At the PBEsol level, the step along the [1-210] direction, of the type produced by an offcut toward (10-10), on the (10-11)-oriented surface of Co in P6_3/mmc, no. 194 (one-layer step derived from non-reconstructed vicinal (20-21), 8.0 Å terraces capped by a narrowly spaced plane pair, energetically preferred edge termination at the PBEsol level, its lowest-coordination site being Co with 8 nearest neighbors) (remark: such dipoles came out smaller than the few measured ones) shows a dipole moment per step-edge period μ_step (positive for a work function decrease) of 0.039 D.